First-principles data

Compound, Space group, Case, Method, Remark, Result
beta-Ga2O3, "C2/m, No. 12", "V_Ga-Sn_Ga, charge 0, spin 1, on the Ga site with 4 O at a mean 1.84 Å and the Ga site with 4 O at a mean 1.84 Å, about C2h symmetry, nucleus: Sn with 6 O at 2.03 to 2.06 Å, part of the defect, 3.68 Å from the atom with the most spin", hybrid DFT (HSE06), -, integrated spin magnetization in the atom's Voronoi volume -0.001 electrons
amorphous In-Zn mixed oxide with a molar In-to-Zn ratio of 1:2, -, "O atom (neighbours Zn at 1.98 Å (which has 4 O), Zn at 2.04 Å (4 O), Zn at 2.06 Å (4 O), In at 2.17 Å (6 O)), melt-quench model no. 7, without defects, 1 eV smearing, energy calibration from the experimental ZnO peak position", r2SCAN with a full core hole, such values missed their lab check; a learned potential made the glass, "O K-edge absorption onset at a cross section of 0.25 Mb 531.90 eV; centre of gravity of the oxygen K-edge X-ray absorption spectrum over 528–548 eV 538.28 eV; oxygen K-edge absorption peak energy (1st of 3 peaks) 533.4 eV; E_peak (O K-edge XAS, 2nd of 3 peaks) 537.2 eV; O K-edge absorption peak energy (3rd of 3 peaks) 544.2 eV"
"initially bare Ge(100), with buckled dimers (p(2×2)), after adsorbing 6.3 I per nm²", -, "reaction I(g) → I(surface), 1.28 nm² cell", HSE06//r2SCAN+rVV10, r2SCAN+rVV10 missed its lab check on metals, average reaction energy from zero to this coverage -2.37 eV
the gas-phase dissociative ionization e⁻ + Ga(NH2)(NHtBu)2 → Ga(NH2)(NHtBu) + NHtBu⁺ (rearranged) + 2 e⁻, -, -, r2SCAN-D4//ωB97X-D3(BJ), not checked against measurements, minimum energy thermochemically required for the reaction at 0 K 8.32 eV
amorphous In-Ga-Zn-O (In:Ga:Zn = 4:2:3), -, "O atom (neighbours Ga at 1.88 Å (which has 4 O), Ga at 1.97 Å (2 O), In at 2.12 Å (5 O), Zn at 2.31 Å (4 O); 2.64 Å from the defect) at an O vacancy holding one H (charge 0; as H on metal; the missing O was bonded to 1 In, 1 Ga and 1 Zn; nearest metals Ga at 2.1 Å, Zn at 2.2 Å, In at 2.5 Å, Zn at 3.0 Å and Zn at 3.5 Å)", HSE06 on r2SCAN geometries, not checked against measurements; a learned potential made the glass; it may ionize in a larger cell; this form is never the stable one in HSE06, ¹⁷O isotropic hyperfine coupling constant -36.8 MHz; oxygen-17 principal hyperfine parameter A of smallest magnitude -27.2 MHz; intermediate-magnitude principal component of the oxygen-17 hyperfine interaction -27.6 MHz; ¹⁷O hyperfine tensor eigenvalue of greatest magnitude -55.7 MHz
amorphous In-Zn mixed oxide with a molar In-to-Zn ratio of 5:1, -, "In atom (bonded to 5 O; to 6 O without the defect; 2.50 Å from the defect) at an O vacancy holding two H (charge +2; as one H on metal and a hydroxyl; the missing O was bonded to 2 In and 1 Zn; nearest metals Zn at 1.9 Å, In at 2.3 Å, In at 2.5 Å, Zn at 2.7 Å and In at 3.4 Å)", DFT (r2SCAN), "such values missed their lab check, which had only other elements; a learned potential made the glass", ¹¹⁵In nuclear quadrupole coupling constant (C_Q) -237 MHz; quadrupole asymmetry parameter η 0.80
the reaction SiH2Cl2* → SiH2Cl* + Cl* on Si-terminated C54-TiSi2(111) precovered with 1.7 C6H6 per nm², -, 1.82 nm² cell, harmonic transition-state theory on optB88-vdW//rev-vdW-DF2, the same calculation in rev-vdW-DF2 missed its lab check on clean surfaces' barriers; it may split as it lands; the saddle has no imaginary mode on a rigid slab, log10 of the rate constant of the forward reaction in s⁻¹ at 200 °C 11.3; log10 of the rate constant of the forward reaction in s⁻¹ at 300 °C 11.6; log10 of the rate constant of the forward reaction in s⁻¹ at 400 °C 11.8
"F/NH-terminated β-Si3N4(0001) (6.0 F/nm², 6.0 NH/nm²)", -, "etch step (*N)2SiF2 + H(g) → (*N)SiF2• + *NH (H• breaking the Si-N back bond, from the N side; once the site has reacted with 1 HF; the site also has a dative bond to *NH2), in-plane cell area of 1.50 nm²", r2SCAN+rVV10, one edge is a state of the slab's back, "highest occupied level of the slab relative to the vacuum level before reaction -6.47 eV; energy of the lowest unoccupied state of the initial slab, referenced to vacuum -1.85 eV"
AlSb, F-43m, "Be on Al's site at the Al core of the 30° Shockley partial, Burgers vector 1/6⟨112⟩, line along ⟨110⟩, glide plane (111), core structure: glide set, with its core atoms paired along the line, one defect per 17.5 Å of line", HSE06 on r2SCAN geometries, not checked against measurements, most stable charge state at the dislocation core with the Fermi level at mid-gap -1 e; most stable charge state in the bulk with the Fermi level at mid-gap -1 e
reaction Ir(EtCp)(chd)* + O* → Ir(cyclo[CH2CHCHCHCHCH])(EtCp)* + OH* on Ir(100), -, "chd: 1,3-cyclohexadiene", rev-vdW-DF2, "this method puts whole depositions too far uphill; an adsorbed state has a lower form, perhaps behind a barrier; an adsorbate's ring lies on the surface, and has nearly left its metal", "energy change of the surface reaction, each species adsorbed on its own -3.98 eV"
Fe cluster with 5 atoms on Ag(111), -, before reaction with the surface, RPBE, the same calculation in r2SCAN+rVV10 missed its lab check, E_upright/heaped − E_flat -0.63 eV
tetragonal (P42/nmc) Hf0.5Zr0.5O2 with Zn on 3.12% of the cation sites and compensating vacancies on 1.56% of the O sites, -, "clamped to the polar phase's (111) plane at +2% biaxial strain, in its own lowest orientation, one quasi-random Zr16Hf15ZnO63 cell", r2SCAN+rVV10, "the tetragonal cell is distorted, and is tetragonal only on average", "unit-cell volume per cation site 33.80 Å^3; σ∥ (mean in-plane stress, tensile positive) 2.3 GPa"
zircon (ZrSiO4), -, "Y_Zr-N_O, charge 0, spin 1, about Cs symmetry, nucleus: O with 1 Si at 1.60 Å and 2 Zr at 2.14 to 2.28 Å, 2.7 Å from the atom with the most spin, mean of 2 alike", DD-PBE0 on HSE06 geometries, -, isotropic part of the ¹⁷O hyperfine tensor -1.93 MHz; electron–nuclear dipolar coupling constant T for ¹⁷O (A∥ = A_iso + 2T) -2.89 MHz; integrated spin magnetization in the atom's Voronoi volume 0.030 electrons
AlN, -, "Tc_Al, charge -2, spin 2, about Cs symmetry, nucleus: Al with 4 N at 1.87 to 1.90 Å, 5.09 Å from the atom with the most spin, mean of 2 alike", PBEsol on HSE06 geometries, "the sign means little, as η is near 1", ²⁷Al quadrupolar coupling constant -2.08 MHz
amorphous In-Ga-Zn-O (In:Ga:Zn = 3:1:1), -, "O atom (bonded to 3 In; 3.71 Å from the defect) at interstitial H (charge -1; as a hydroxyl; nearest metals Zn at 2.4 Å, Zn at 2.7 Å, In at 2.7 Å, In at 2.9 Å and In at 2.9 Å)", HSE06 on r2SCAN geometries, "such values missed their lab check; a learned potential made the glass; metals trap two of the electrons, and in HSE06 such forms are almost never as stable as charge +1; includes a lasting rearrangement of the glass", electric quadrupole coupling constant C_Q of the O-17 nucleus 6.52 MHz
amorphous In-Ga mixed oxide with a molar In-to-Ga ratio of 1:2, -, "In atom (bonded to 5 O and 1 H; to 6 O without the defect; 1.98 Å from the defect) at an O vacancy holding two H (charge +2; as one H on metal and a hydroxyl; the missing O was bonded to 1 In and 2 Ga; nearest metals Ga at 1.9 Å, In at 2.2 Å, Ga at 2.5 Å, Ga at 2.8 Å and Ga at 3.6 Å)", DFT (r2SCAN), "not checked against measurements; a learned potential made the glass; without the cell's charged background, about 0.2 eV higher per unit of positive charge; with the core hole its sign may differ", "initial-state In 1s core-level shift (CLS) from the mean In binding energy in the defect-free film -0.27 eV; In 1s binding energy shift in the initial-state approximation, relative to the same atom without the defect 0.38 eV"
alpha-AlF3, "R-3c, No. 167", Ca_Al, DFT (r2SCAN), -, unpaired electron number in the q = 0 state 1; unpaired electron number in the q = -1 state 0.0
MoHCp(CO)3 adsorbed on Mo(110) precovered with 9.1 NH per nm², -, 1.75 nm² cell, RPBE//rev-vdW-DF2, the same calculation in rev-vdW-DF2 missed its lab check on clean surfaces; an adsorbed state may be short-lived; it may split as it lands; the layer has a lower arrangement that the search missed, Ead (negative = bound) -1.10 eV; shift in adsorption energy vs. the clean surface (positive if weaker) 1.79 eV
gas-phase ligand exchange via proton transfer HfCl4 + CH3CH(CH3)OH → Hf(CH3CH(CH3)O)Cl3 + HCl, -, -, ωB97X-D3(BJ), -, "Hf-O distance (new bond, first product) 1.87 Å; Hf–O Mayer bond order in the first product (new bond) 1.19; Hf Hirshfeld charge (first product) 0.70 e; newly formed H–Cl bond distance in product 2 1.28 Å; H-Cl Mayer BO (bond formed, product 2) 0.99"
ZrSi2, Cmcm, "Au migration by the vacancy mechanism, on Si's site, paired with a vacancy of Si, axes c < a < b, rich limits set by the pure elements or spontaneous vacancies, ignoring other compounds", RPBE on r2SCAN geometries, the same calculation in r2SCAN missed its lab check; diffusion in real samples may be far faster, "activation energy of diffusion with equilibrium vacancies, Zr-rich 1.43 eV; activation energy of diffusion with equilibrium vacancies, Si-rich 2.26 eV"
non-crystalline InGaZnO4 formed by cooling at 3 kelvin per picosecond, -, "O atom (bonded to 2 In and 1 Zn; 1.54 Å from the defect) at interstitial H (charge -1; as a hydroxyl; nearest metals Ga at 2.3 Å, Zn at 2.4 Å, Zn at 2.5 Å, Zn at 2.6 Å and In at 2.6 Å)", HSE06 on r2SCAN geometries, "such values missed their lab check; a learned potential made the glass; it may ionize in a larger cell; metals trap two of the electrons, and in HSE06 such forms are almost never as stable as charge +1", electric quadrupole coupling constant C_Q of the O-17 nucleus 3.64 MHz
(101) surface of α-cristobalite SiO2 with 4.9 Q³ silanols/nm², -, "band of the La-O stretch of OH bonded to La (one mode per cell) at the reacting site after the step La-O-H* + HfCl4 → La-O-HfCl3* + HCl (earlier: LaCp3 binds at O-H and loses Cp as CpH, then H2O replaces the grafted group's Cp with OH, releasing CpH (twice)), simulation cell of 1.6 nm²", rev-vdW-DF2, the product may have lower forms, average length of the bonds undergoing the stretching vibration 2.244 Å
polar orthorhombic (Pca21) HfO2 with Ba on 6.25% of the cation sites and Nb on 12.5% of the cation sites, -, "zero pressure, one Hf26Nb4Ba2O64 SQS", r2SCAN+rVV10, -, "mean static dielectric constant at fixed strain 25.0; static dielectric constant along the long a axis at fixed strain 22.4; static dielectric constant along b at fixed strain 27.3; static dielectric tensor component ε33 at fixed strain, with 3 along the polar axis c 25.2"
"hydroxylated monoclinic HfO2(001), with 7.6 bridging OH per nm²", -, "band of the antisymmetric Hf-O stretch of O bonded to three Hf (the 2nd highest in wavenumber of 3 such; one mode per cell) at the reacting site after the step O-H* + O-HfCl3* → (O)2HfCl2* + HCl (earlier: HfCl4 binds at O-H and loses Cl as HCl; one surface proton had also moved), 1.1 nm² cell", r2SCAN+rVV10, such values missed their lab check in r2SCAN+rVV10; the product may have lower forms, band position (harmonic approximation) 642 cm⁻¹